Simulation summary

With DFT-r2SCAN, we obtain for BaEu2Ti2O7 (I4/mmm) a convex hull distance ΔE$_{hull}$ of 0.0 meV atom⁻¹, a cohesive energy per atom of 6.36 eV atom⁻¹ and a ρ$_{calc}$ of 6.85 g/cc.

Calculations on Sm$_{2}$O$_{2}$S (samarium oxysulfide) (P-3m1, #164) with r²SCAN shifted to the HSE06 gap yield a long-wavelength refractive index of 2.18, an electronic dielectric constant of 4.74, a RI at 589 nm of 2.24, a birefringence in the long-wavelength limit of 0.002, a birefringence at a wavelength of 589 nm of 0.000 and a V$_{d}$ of 28.

Calculations on CoMn4O8 (C2/m) with r²SCAN+U yield a cobalt electric field gradient (V$_{zz}$) of -2.61 ×10²¹ V/m², a η of the EFG at Co of 0.32, a size of the Co NMR quadrupolar coupling C$_{Q}$ of 26.5 MHz and a highest zero-field quadrupole resonance frequency of the Co nuclei of 5.62 MHz.

Calculations on RhPd$_{2}$Be$_{3}$ (P4/mmm, #123) with DFT-r2SCAN yield an average volume per atom of 10.9 Å3/atom.

Calculations on Ca$_{8}$NiIn$_{2}$ (C2/m, #12) with DFT-r2SCAN yield a distance between the nearest calcium and nickel atoms of 2.93 Å and a distance between the nearest calcium and indium atoms of 3.21 Å.

Calculations on K2Pb2US6 (C2/m) with r²SCAN+rVV10 yield a distance between the nearest uranium and sulfur atoms of 2.54 Å, a distance between the nearest lead and sulfur atoms of 2.89 Å and a distance between the nearest potassium and sulfur atoms of 3.16 Å.

With DFT-r2SCAN, we obtain for Hf$_{2}$Co$_{5}$AlB$_{2}$ (P4/mbm, #127) a DOS at the Fermi level of 0.27 per eV per atom.

Calculations on LiAcOTe (P4/nmm, #129) with r²SCAN shifted to the HSE06 gap yield a long-wavelength refractive index of 2.32, an electronic dielectric constant of 5.39, a RI at 589 nm of 2.44, a birefringence in the long-wavelength limit of 0.050, a birefringence at a wavelength of 589 nm of 0.064 and a V$_{d}$ of 15.

Calculations on YPd4Si2 (P42/mnm) with DFT-r2SCAN yield a volume-normalised absorption cross-section of a small spherical particle in water over 400–700 nm of 23 μm²/μm³ and a volume-normalised absorption cross-section of a small spherical particle in water over 700–1350 nm of 5.1 μm²/μm³.

Calculations on C$_{20}$H$_{26}$CoF$_{8}$N$_{4}$O$_{10}$ (P-1, #2) with r²SCAN+rVV10 yield a cobalt electric field gradient (V$_{zz}$) of -10.4 ×10²¹ V/m², a η of the EFG at Co of 0.77, a size of the Co NMR quadrupolar coupling C$_{Q}$ of 106 MHz and a highest zero-field quadrupole resonance frequency of the Co nuclei of 21.3 MHz.

Calculations on NaTi$_{3}$Bi$_{5}$ (P6/mmm, #191) with r²SCAN+rVV10 yield a distance between the nearest titanium and bismuth atoms of 2.86 Å, a NN Ti–Ti separation of 2.86 Å and a distance between the nearest sodium and bismuth atoms of 3.88 Å.

Calculations on KNa$_{3}$Ag$_{2}$Sb$_{2}$ (Pm, #6) with DFT-HSE06 yield a computed min. direct gap of 1.43 eV, a computed E$_{gap}$ with SO coupling of 1.06 eV and a computed lowest direct bandgap including spin-orbit interaction of 1.36 eV.

Calculations on Y$_{2}$Ni$_{2}$B$_{2}$CN (P4mm, #99) with DFT-r2SCAN yield a distance between the nearest boron and nitrogen atoms of 1.45 Å, a distance between the nearest boron and carbon atoms of 1.50 Å, a distance between the nearest nickel and boron atoms of 2.10 Å, a distance between the nearest yttrium and nitrogen atoms of 2.38 Å and a distance between the nearest yttrium and carbon atoms of 2.40 Å.

With DFT-r2SCAN, we obtain for GdY(PO$_{4}$)$_{2}$ (I-4m2, #119) a heat of formation of -3.27 eV atom⁻¹.

With DFT-r2SCAN, we obtain for SrNi$_{2}$BiSb (P2$_{1}$/m, #11) a resistivity × MFP, worst axis of 46.0 ×10⁻¹⁶ Ω m².

With r²SCAN+rVV10, we obtain for La$_{3}$Se$_{2}$S (Immm, #71) a C$_{11}$ of 127 GPa, a C$_{12}$ of 21.9 GPa, a C$_{13}$ of 88.4 GPa, a C$_{22}$ of 194 GPa, a C$_{23}$ of 21.7 GPa and a C$_{33}$ of 127 GPa.